Task: estimate the scalar-relativistic r²SCAN result for an isolated neutral He–Ne atom pair (unrestricted formalism, lowest electronic state obtained).
Answer: ⟨S²⟩ at 0.25 Å 0.00, ⟨S²⟩ at 0.3 Å 0.00, ⟨S²⟩ at 0.35 Å 0.00, ⟨S²⟩ at 0.4 Å 0.00, ⟨S²⟩ at 0.45 Å 0.00 and ⟨S²⟩ at 0.5 Å 0.00

Q: What does ωB97M-V/C-PCM//B3LYP-D4 give for cleavage of the Si–O bond in Si(CH<sub>3</sub>)<sub>2</sub>(OH)-OSiH<sub>3</sub>, a molecular model of low-k organosilicate glass, by the HF<sub>2</sub>⁻ ion in water (microsolvated by 3 extra waters, 1 mol/L etchant, associative route) (remark: this method missed its lab check)?
A: The largest free energy barrier at 25 °C measured from the reactants or any preceding minimum is 68.8 kJ mol⁻¹ and the base-10 logarithm of the per-bond Eyring rate in s⁻¹ at 25 °C and an etchant concentration of 1 mol L⁻¹ is 0.7.

Task: estimate the r²SCAN result for the B<sub>C</sub>–P<sub>Si</sub> center in 4H-carborundum (4H stacking, q = 0, on lattice sites C (4 × Si, d = 1.89 Å) and Si (4 × C, d = 1.88–1.89 Å)) (remark: such values missed their lab check).
Answer: initial-state C 1s core-level shift (CLS) in binding energy vs. pristine bulk, mean over 3 atoms 2.3 Å from the defect centre 0.69 eV, initial-state Si 2p core-level shift (CLS) in binding energy vs. pristine bulk, mean over 3 atoms 2.4 Å from the defect centre -0.61 eV, initial-state Si 2p core-level shift (CLS) in binding energy vs. pristine bulk, mean over 6 atoms 3.2 Å from the defect centre 0.12 eV and initial-state Si 2p core-level shift (CLS) in binding energy vs. pristine bulk, mean over 2 atoms 3.9 Å from the defect centre 0.09 eV

Task: estimate the PBE0-D3(BJ)//ωB97X-D3(BJ) result for the gas-phase dissociative electron attachment e⁻ + AlH2Ph → AlHPh + H⁻ (remark: not checked against measurements).
Answer: thermochemical threshold at 0 K 2.83 eV

Task: estimate the r²SCAN with half a core hole result for an O atom (neighbours Ga at 1.85 Å (which has 4 O), In at 2.19 Å (6 O), In at 2.28 Å (6 O), In at 2.36 Å (6 O)) in amorphous multicomponent oxide with In, Ga and Zn cations in a mole ratio of 3:1:2 (quenched, defect-free, sample ID 3, 1 eV broadening applied, energy calibrant: measured ZnO peak) (remark: not checked against measurements; a learned potential made the glass).
Answer: oxygen K-edge photoabsorption cross section at peak 1 of 4 1.20 Mb, X-ray absorption cross-section σ at the 2nd of 4 O K-edge peaks 0.83 Mb, O K-edge XANES peak cross-section (peak 3 of 4) 0.93 Mb and photoabsorption cross-section σ at O K-edge peak 4 of 4 0.42 Mb

Task: estimate the HSE06 result for Cu on Ge's site in GeSi3 (P-4m2) (an ordered alloy) (remark: this method missed its lab check on levels).
Answer: zero-phonon line energy E<sub>ZPL</sub> for capture of an electron by the defect with charge 0 0.52 eV, structural relaxation energy after a defect of charge 0 captures an electron 0.14 eV, average phonon energy for electron capture in charge state 0 29 meV, S (Huang–Rhys, lower bound) for e⁻ capture at q = 0 4.8, classical electron capture barrier ΔE<sub>b</sub> (initial charge 0) 0.26 eV and E<sub>em</sub> (radiative e⁻ capture, initial charge 0) 0.38 eV

Q: What does HSE06 on r²SCAN geometries give for an In atom (neighbours O at 2.09, 2.11, 2.11, 2.19 and 2.19 Å; nearest metal Zn at 3.00 Å; 2.99 Å from the defect) at interstitial H (charge 0; as H on metal; nearest metals Zn at 1.7 Å, Zn at 1.8 Å, In at 3.0 Å, In at 3.1 Å and Zn at 3.2 Å) in a-In-Zn-O (cation ratio In:Zn = 1:1) (remark: a learned potential made the glass; the structure isn't a minimum in HSE06; this form is never the stable one in HSE06)?
A: The s contribution to the local spin moment in the PAW sphere is -0.002 electrons, the p component of the local spin magnetization in the PAW sphere is -0.002 electrons and the d-projected spin population within the atomic PAW sphere is -0.001 electrons.

Task: estimate the r²SCAN result for Ru<sub>N</sub> in V<sub>2</sub>N (divanadium nitride) (P-31m) (most stable of the symmetry-inequivalent sites, chemical-potential limits from the pure elements or the onset of spontaneous vacancies, other compounds neglected) (remark: not checked against measurements).
Answer: solution energy of Ru under V-rich conditions, relative to bulk Ru 3.34 eV and solution energy of Ru under N-rich conditions, relative to bulk Ru 6.63 eV